Task: estimate the r2SCAN ΔSCF on r2SCAN+rVV10 geometries result for a surface Al atom (bonded to 6 Ni and 2 Al, and to N of the adsorbate; 0.6 Å above the adsorbate-free surface's top heavy atom) beside intact adsorbed HfCp(NMe2)3 on bare NiAl(110) surface (adsorbed at a surface density of 1.08 × 10¹⁴ per cm²) (remark: its lab check passed, but had no case like this).
Answer: Al 2p3/2 chemical shift referenced to the substrate's own Al 2p3/2 line 0.30 eV, initial-state contribution to the Al 2p3/2 core-level shift relative to the substrate peak 0.45 eV and core-hole screening contribution to the Al 2p3/2 BE shift relative to the substrate signal -0.15 eV

Q: What does HSE06 ΔSCF on r2SCAN+rVV10 geometries give for a surface Al atom (bonded to 3 N and F; 1.8 Å below the adsorbate-free surface's top heavy atom) beside intact adsorbed HfCl4 on AlN(0001) with 3/4 ML of F (1 ML = one per top-layer Al atom) (adsorbed at a surface density of 1.00 × 10¹⁴ per cm²) (remark: its lab check passed, but had no case like this; the slab has an unscreened polarization field; the slab's own field lowers the top's lines by roughly 0.55 eV against the substrate's; a bond of the surface opens)?
A: The Al 2p3/2 chemical shift referenced to the substrate's own Al 2p3/2 line is 0.87 eV.

Task: estimate the PBEsol ΔSCF on r2SCAN+rVV10 geometries result for a surface Al atom (bonded to 3 O, and to O of the adsorbate; 0.2 Å below the adsorbate-free surface's top heavy atom) beside adsorbed atomic O on Al2O3 (amorphous, bare surface) (adsorbed at a surface density of 0.90 × 10¹⁴ per cm²) (remark: one small patch, and a learned potential made the glass).
Answer: Al 2p3/2 chemical shift referenced to the substrate's own Al 2p3/2 line -0.11 eV

Task: estimate the RPBE ΔSCF on r2SCAN+rVV10 geometries result for a surface Al atom (bonded to 6 Ru and 3 Al, and to F of the adsorbate; 0.1 Å above the adsorbate-free surface's top heavy atom) beside adsorbed atomic F on bare RuAl(110) surface (adsorbed at a surface density of 1.00 × 10¹⁴ per cm²) (remark: its lab check passed, but had no case like this).
Answer: Al 2p3/2 chemical shift referenced to the substrate's own Al 2p3/2 line 0.68 eV

Task: estimate the HSE06 ΔSCF on r2SCAN+rVV10 geometries result for an Al atom (in CH4AlO; bonded to O and C, and to 2 O of the surface) of the adsorbed product of the step O-AlMe2* + H2O → O-AlMe(OH)* + CH4 (earlier: AlMe3 monomer binds at O-H and loses Me as CH4) on α-cristobalite SiO2(101) with 4.9 Q³ silanols/nm² (adsorbed at a surface density of 0.61 × 10¹⁴ per cm²) (remark: not checked against measurements; the product may have lower forms).
Answer: core-level shift (CLS) of Al 2p3/2 relative to aluminum coordinated to 3 C in the free AlMe3 molecule 0.33 eV

Task: estimate the HSE06 ΔSCF on r2SCAN+rVV10 geometries result for an Al atom (bonded to O and 2 C, and to Si of the surface) of intact adsorbed AlMe2(OiPr) on clean Si(100)-p(2×2) surface with asymmetric dimers (adsorbed at a surface density of 0.85 × 10¹⁴ per cm²) (remark: not checked against measurements; at best metastable, as a reacted form is lower).
Answer: Al 2p3/2 core-level binding energy shift ΔE_B referenced to Al bonded to O and 2 C in the free Al(CH3)2(OiPr) molecule -1.69 eV

Task: estimate the r2SCAN ΔSCF on r2SCAN+rVV10 geometries result for an Al atom (bonded to 3 C, and to 2 Ni of the surface) of intact adsorbed AlEt3 on bare NiSi (010) substrate (Pnma axes, b < a, c) (adsorbed at a surface density of 0.89 × 10¹⁴ per cm²) (remark: not checked against measurements; the thin slab distorts; the surface is metastable, as it has a lower form; at best metastable, as a reacted form is lower).
Answer: core-level Al 2p3/2 binding-energy shift (relative to Al bonded to 3 C in gaseous AlEt3, after adding the adsorbate-free surface's work function) -1.91 eV, initial-state part of the Al 2p3/2 shift (relative to Al bonded to 3 C in gaseous AlEt3, after adding the adsorbate-free surface's work function) 0.66 eV and final-state (screening) part of the Al 2p3/2 shift (relative to Al bonded to 3 C in gaseous AlEt3, after adding the adsorbate-free surface's work function) -2.57 eV

Q: What does r2SCAN ΔSCF on r2SCAN+rVV10 geometries give for an Al atom (bonded to 3 Cl, and to 3 Ru of the surface) of intact adsorbed AlCl3 on clean Ru(0001) (adsorbed at a surface density of 0.99 × 10¹⁴ per cm²) (remark: not checked against measurements; at best metastable, as a reacted form is lower)?
A: The E_B(Al 2p3/2) + Φ(adsorbate-free surface) − E_B(Al 2p3/2 of Al bonded to 3 Cl in gas-phase AlCl3) is -4.03 eV, the Al 2p3/2 binding-energy shift excluding final-state relaxation, with the pre-adsorption surface work function added (reference: Al bonded to 3 Cl in gas-phase AlCl3) is -1.07 eV and the core-hole relaxation component of the aluminum 2p3/2 binding energy shift relative to Al bonded to 3 Cl in an isolated AlCl3 molecule, vacuum-aligned by adding the work function of the adsorbate-free slab is -2.96 eV.

Q: What does PBEsol ΔSCF on r2SCAN+rVV10 geometries give for an Al atom (in C3H9AlN; bonded to N, and to 3 Ir of the surface) of reacted AlH3(NMe3) (split into C3H9AlN (on Ir) and 3 × H (on Ir)) on bare Ir(111) (coverage 0.98 per nm²) (remark: not checked against measurements; other products may be lower)?
A: The core-level Al 2p3/2 binding-energy shift (relative to Al bonded to 3 H and N in gaseous AlH3(NMe3), after adding the adsorbate-free surface's work function) is 0.73 eV.

Task: estimate the r2SCAN ΔSCF on r2SCAN+rVV10 geometries result for an Al atom (bonded to 3 Cl, and to N of the surface) of intact adsorbed AlCl3 on bare TiN(100) (coverage 0.86 per nm²) (remark: not checked against measurements).
Answer: E_B(Al 2p3/2) + Φ(adsorbate-free surface) − E_B(Al 2p3/2 of Al bonded to 3 Cl in gas-phase AlCl3) -4.46 eV, Al 2p3/2 binding-energy shift excluding final-state relaxation, with the pre-adsorption surface work function added (reference: Al bonded to 3 Cl in gas-phase AlCl3) -1.97 eV and core-hole relaxation component of the aluminum 2p3/2 binding energy shift relative to Al bonded to 3 Cl in an isolated AlCl3 molecule, vacuum-aligned by adding the work function of the adsorbate-free slab -2.49 eV

Q: What does HSE06 ΔSCF on r2SCAN+rVV10 geometries give for an Al atom (bonded to 3 Cl, and to 2 O of the surface) of intact adsorbed AlCl3 on InGaZnO4 (amorphous, bare surface) (adsorbed at a surface density of 0.86 × 10¹⁴ per cm²) (remark: not checked against measurements; one small patch, and a learned potential made the glass)?
A: The Al 2p3/2 binding energy shift relative to Al bonded to 3 Cl in gas-phase AlCl3 is -1.91 eV.